DFT results

Q: What does r2SCAN+rVV10 give for the Pb_In defect in Mg₂AgInTe₄ (magnesium silver indium telluride) (space group I4̄2m) (sublattice concentration 1/5)?
A: The substitution energy is 1.17 eV.

Task: estimate the r²SCAN result for a (110) slab of ordered CoGa₀.₅Al₀.₅ (space group Fm3̄m) (4.0 Å thin film) (remark: doubtful: the cells may be in different spin or electronic states, so their differences needn't come from the stated change).
Answer: work function 4.52 eV

Q: What does r²SCAN give for the neutral P_As defect in ordered NbAs₀.₂₅P₀.₇₅ (space group Pc) (supercell of 32 atoms)?
A: The mean outward shift of the defect site's first shell of neighbours is -0.041 Å and the largest shift of a host atom is 0.043 Å.

Task: estimate the HSE06+D3(BJ) result for As substituting for Se (site 2 of 5) in TaSn4Se10 (space group P-3m1) (1 in 30).
Answer: density of states within about 0.4 eV of the Fermi level 0.189 states/eV per atom

Q: What does r²SCAN give for the Ga_Fe defect in FeIrO₄ (iron iridium oxide) (space group I4₁md) (sublattice concentration 1/4) (remark: doubtful)?
A: The density of states within about 0.4 eV of the Fermi level is 0.348 states/eV per atom and the spin polarisation near the Fermi level is 12.59 %.

Task: estimate the GGA-PBEsol result for Hf₃Ru₄Al intermetallic (space group Pmmm).
Answer: density of states within about 0.4 eV of the Fermi level 0.345 states/eV per atom, shear modulus (Hill average) 103.0 GPa, Young's modulus (Hill average) 266.6 GPa, Poisson's ratio (Hill average) 0.294, longitudinal speed of sound in a polycrystal 5.258 km/s and transverse speed of sound in a polycrystal 2.842 km/s

Q: What does GGA-PBEsol give for the (001) surface of La3Co (space group Pnma) (13.0 Å film)?
A: The work function is 2.60 eV.

Task: estimate the optB88-vdW result for the Zn_Cu defect in TlCuS (thallium copper sulfide) (space group P4/nmm) (sublattice concentration 1/8) (remark: doubtful: it includes the strain energy of another functional's geometry).
Answer: substitution energy -0.05 eV